First-principles data

At the one-shot HSE06 on r²SCAN+rVV10 orbitals and geometries level, a free-standing HfO2 slab (parent phase: non-polar orthorhombic Pbcn, orientation: (111), cation layers: 5) (orientation referred to a 4.9 Å × 5.7 Å × 5.2 Å cell, in-plane strain εxx = εyy = -1.5%, uncovered faces) (remark: not checked against measurements; it may have no barrier to the lower form; only metastable; the k-mesh can miss a band edge) shows a surface ionization potential on the side where the vacuum level lies higher of 8.01 eV, an E_vac − E_VBM at the surface with the lower E_vac of 7.87 eV, an electron affinity referenced to the higher of the slab's two vacuum levels of 2.24 eV and an electron affinity of the surface with the lower vacuum level of 2.10 eV.
According to r²SCAN+rVV10, a free-standing (100) film of 6 cation layers cut from polar orthorhombic (Pca21) HfO2 (polar axis c, 1×2 cell, bare, doped with 2 Nd for Hf and 1 O vacancy per 51 Å² cell, dopants in the second cation layer) (remark: not checked against measurements; the doped film is only metastable; the k-mesh can miss a band edge; 4f levels left out) has an ionization potential (IP) at the face nearest the dopants of 6.72 eV, an ionisation potential of the surface furthest from the dopants of 7.67 eV, a surface electron affinity on the side of the slab closer to the dopants of 3.18 eV, a depth of the conduction band minimum below the vacuum level of the far face of 4.13 eV and a calculated bandgap (counting any surface states) of 3.54 eV.